Q: What does DFT-PBEsol give for Al5N3PAs in Imm2?
A: The volume is 14 Å³/atom.

Q: What does HISS give for LuPdAl in Pnma (-1.5% uniaxial strain along [001])?
A: The D(E) averaged from about 0.4 eV below to about 0.4 eV above EF is 0.321 states/eV per atom, the strain energy Es is 0.979 meV/atom and the stress along the uniaxial loading direction (positive for tension) is -1.233 GPa.

Q: What does r2SCAN0 give for SnGe3Se3Te in Amm2 (-1% biaxial strain in the (100) plane)?
A: The threshold energy for strong absorption (10 per micrometer) is 1.389 eV, the reflectance at 589 nm is 63.34 %, the refractive index n (λ = 589 nm) is 6.759, the Im(ñ) at 589 nm is 3.680, the refractive index n (λ = 193 nm) is 0.957 and the Im(ñ) at 193 nm is 2.067.

Task: estimate the DFT-r2SCAN result for AlTa2W8 in C2/m.
Answer: density ρ 17.38 g cm⁻³, nearest-neighbor distance averaged over all atoms 2.716 Å, cell parameter a 16.16 Å, unit-cell parameter b 3.190 Å, lattice parameter c 7.145 Å and lattice parameter β (conventional cell) 105.2 deg